Calculated properties

sapphire (Al₂O₃), (C_Al–Zn_Al) defect complex, charge -1, spin 1/2, about C1 symmetry, nucleus: O with 1 C at 1.36 Å, 1 Zn at 2.02 Å and 2 Al at 2.06 to 2.15 Å, 1.36 Å from the atom with the most spin; r²SCAN on HSE06 geometries; quadrupole coupling eQVzz/h of ¹⁷O: -9.14 MHz; net spin on the atom (in its Voronoi cell): 0.068 electrons
CoSi₂ (space group Fm-3m), V_Co–F complex, F next to 2 Si; r²SCAN; Bader charge of F: -0.98 e; Bader volume of F: 10.5 Å³
bare Ru(0001) substrate, ordered monolayer of the alcohol C10H5F17O (R-OH → RO* + ½ H2, R = 1H,1H,2H,2H-perfluorodecyl); rev-vdW-DF2 (remark: not checked against measurements; a small difference, which magnifies errors); reaction energy per added molecule (on going from 2.27 to 2.65 per nm², negative if favourable): -2.5 eV; reaction energy per added molecule (on going from 2.65 to 3.17 per nm², negative if favourable): -1.0 eV
a shorted capacitor of wurtzite Al0.67Sc0.33N (0001) on W(110) and under Al(111), 8 cation planes thick, ordered alloy with zigzag chains of the rarer cation, bcc W and fcc Al strained to fit the film, abrupt single-domain model, polarized away from the top interface; LDA on r²SCAN+rVV10 geometries (remark: the same calculation in HSE06 missed its lab check; an electrode reconstructed); electron barrier (interface that the polarization points away from): 0.72 eV; electron barrier (interface that the polarization points toward): 1.17 eV; hole barrier (interface that the polarization points away from): 2.16 eV; hole barrier (interface that the polarization points toward): 1.71 eV
α-quartz SiO₂ (space group P3₂21), (B_Si–Naᵢ) defect complex, charge +1, spin 1/2, about C1 symmetry; PBEsol on HSE06 geometries (remark: not fully relaxed); net spin on all the B atoms: 0.00 electrons; net spin on all the Na atoms: 0.00 electrons; net spin on all the O atoms: 1.01 electrons; net spin on all the Si atoms: -0.01 electrons
rearranged bare monoclinic ZrO₂(001) after replacement of 5.6 O/nm² with 2 F each, reaction O(surface) + F2(g) → 2 F(surface) + 1/2 O2(g), 1.07 nm² cell; HSE06//r²SCAN+rVV10 (remark: not checked against measurements); mean reaction energy (from zero up to this coverage): -5.34 eV
bare C54-phase TiSi₂(001), Ti atom (bonded to 4 O, and to 2 Si of the surface) of intact adsorbed Ti(OiPr)4, coverage 0.64 per nm²; PBEsol ΔSCF on r²SCAN+rVV10 geometries (remark: its lab check passed, but had no case like this; the thin slab distorts; the surface is metastable, as it has a lower form; less sure for a transition metal in a compound); core-level Ti 2p3/2 binding-energy shift (relative to the substrate's own line): 1.87 eV
Si₂N₂O (space group Cmc2₁), (C_N–O_N) defect complex, charge +1, spin 1/2, about C1 symmetry, nucleus: O with 3 Si at 1.76 to 1.80 Å, part of the defect, 2.8 Å from the atom with the most spin; DD-PBE0 on HSE06 geometries; isotropic ¹⁷O hyperfine coupling a: 1.89 MHz; axial ¹⁷O hyperfine coupling b (A∥ = a + 2b): 0.18 MHz; quadrupole coupling eQVzz/h of ¹⁷O: 6.42 MHz; net spin on the atom (in its Voronoi cell): 0.000 electrons
C_O-H complex near the a-SiO₂/a-InGaZnO₄ interface, 2.2 Å into the amorphous InGaZnO4 from interface 2; HISS (remark: one site in one model; the glass itself may hold the carrier; the passivant doesn't stay bonded at the defect; includes a wider rearrangement of the stack; an unsure charge correction; the same calculation in HSE06 missed its lab check); transition level above valence band of amorphous InGaZnO4 (+7/-1): 3.48 eV
zinc-blende GaAs (space group F-43m), Cu on Ga's site next to interstitial H, net spin 1 μB at charge 0 and 0 μB at charge -1; DD-r²SCAN (remark: such values missed their lab check); vertical emission energy if radiative (electron capture at charge 0): 1.01 eV; vertical photoionization energy (electron release from charge -1): 1.16 eV; vertical emission energy if radiative (hole capture at charge -1): 0.19 eV; vertical photoionization energy (hole release from charge 0): 0.33 eV
Si, (Ge_Si–Se_Si) defect complex, charge +1, spin 1/2, about C3v symmetry, nucleus: Si with 4 Si at 2.35 to 2.36 Å, 9.96 Å from the atom with the most spin, mean of 3 alike; HSE06 (remark: probably depends on the cell's size; the isotropic part lacks core polarization); isotropic ²⁹Si hyperfine coupling a: -12.6 MHz; axial ²⁹Si hyperfine coupling b (A∥ = a + 2b): -0.38 MHz
a-In-Ga-O (cation ratio In:Ga = 1:5), O atom (bonded to 3 Ga at 1.81 to 1.91 Å), defect-free, quenched sample 5; r²SCAN (remark: such values missed their lab check; a learned potential made the glass); quadrupole coupling C_Q of ¹⁷O: 5.65 MHz; field-gradient asymmetry η: 0.81
surface reaction N₂O_ads → N₂_ads + O_ads on Ir(111) with 7.8 × 10¹⁴ cm⁻² of preadsorbed CO, 1.03 nm² cell; harmonic transition-state theory on rev-vdW-DF2 (remark: this method missed its lab check on clean surfaces' barriers; the layer rearranges into a higher form than its reference, and a lower one may exist); log10 of the forward rate constant in s⁻¹ (200 °C): 12.9; log10 of the forward rate constant in s⁻¹ (300 °C): 12.9; log10 of the forward rate constant in s⁻¹ (400 °C): 12.9
shorted FeCAP made of (001)-oriented Pca21 Hf₀.₅Zr₀.₅O₂ and Ru(0001) electrodes, 8 cation planes thick, ordered alloy, hcp Ru strained to fit the film, abrupt single-domain model, polarization counted from cubic fluorite; RPBE on r²SCAN+rVV10 geometries (remark: the same calculation in r2SCAN+rVV10 missed its lab check; the electrode is strained by up to 5.9%; includes any change in the interface's bonding); change in the electron barrier on polarization switching (pointing away from the electrode minus toward it): -0.46 eV
a-InGaZnO₄ (cooling rate 3 K/ps), Ga atom (bonded to 4 O; 3.21 Å from the defect) at an O vacancy holding one H (charge +1; as H on metal; the missing O was bonded to 2 In and 2 Zn; nearest metals Zn at 1.9 Å, In at 2.0 Å, Zn at 2.3 Å, In at 2.4 Å and Ga at 3.4 Å); HSE06 on r²SCAN geometries (remark: such values missed their lab check; a learned potential made the glass); quadrupole coupling C_Q of ⁷¹Ga: -13.6 MHz
o-HfO₂ (space group Pca2₁), (Al_Hf–Hᵢ) defect complex, charge -1, spin 1/2, about C1 symmetry, nucleus: Hf with 7 O at 2.05 to 2.44 Å, with the most spin; HSE06 (remark: this charge is never the stable one; the electron may be partly the host's own); net spin on the atom (in its Voronoi cell): 0.284 electrons; net s spin on the atom (in its PAW sphere): 0.002 electrons; net p spin on the atom (in its PAW sphere): 0.003 electrons; net d spin on the atom (in its PAW sphere): 0.244 electrons